Computed values

Heusler MnPd2In
functional: DFT (r2SCAN)
wavenumber of the lowest-lying optical phonon at the Brillouin zone centre (negative if imaginary): 112.8 cm^-1

Si5GeSn4 in I-4m2
functional: hybrid DFT (HSE06)
remark: without LO-TO splitting
highest optical phonon frequency at Γ: 376 cm^-1

Sr2IrH5 in I4mm, +1.2% [001] uniaxial strain
functional: PBEsol+D3(BJ)
strain energy per atom: 0.505 meV/atom
σ (uniaxial, tension positive): 1.048 GPa

tetragonal PdO in P42/mmc, +2% uniaxial strain along [001]
functional: PBEsol+DMFT
maximum PM-phase persistent d-shell moment: 0.069 μB
largest instantaneous d-shell moment m_inst: 0.872 μB
quasiparticle mass enhancement: 1.198